Calculated properties

DD-PBE0 gives F on O's site in amorphous InGaZnO4 of low density (4.75 g/cm³) (at an O site originally bonded to Ga at 1.83 Å, Zn at 2.00 Å, In at 2.06 Å) (remark: a learned potential made the glass; not checked against measurements; one site in one model) a reaction energy of filling the O vacancy (negative if favourable) (from ½F2, charge 0 when empty and +1 when filled, Fermi level at the conduction band minimum) of -3.55 eV and a reaction energy of filling the O vacancy (negative if favourable) (from ½F2, charge +2 when empty and +1 when filled, Fermi level at the conduction band minimum) of -5.45 eV.